Calculated properties

crystal & symmetry & functional & magnetization M [μ_B/atom] \\
\hline
Ag16 Be7 Si8 Te32 Zn1 & I-4 & HSEsol & 0.00 \\
SrBi4Te7 & P-3m1 & HSE06+D3 & 0.00 \\
Ba2CuScO4 & P4/mmm & r²SCAN & 0.00 \\
P1 Rh1 V1 & Pnma & r²SCAN & 0.00 \\